| Compound | Space group | Method | Result |
|---|---|---|---|
| triclinic RuVSe4 | P1 | r2SCAN+rVV10 | Ru-4d N(EF) per eV per Ru atom 0.091; V-3d N(EF) per eV per V atom 0.37; Se-4p N(EF) per eV per Se atom 0.11 |
| rhombohedral Ba2IrGa2 | R-3m | r2SCAN+rVV10 | Ba-5d N(EF) per eV per Ba atom 0.91; Ir-5d N(EF) per eV per Ir atom 0.54; Ga-4s N(EF) per eV per Ga atom 0.035; Ga-4p N(EF) per eV per Ga atom 0.38 |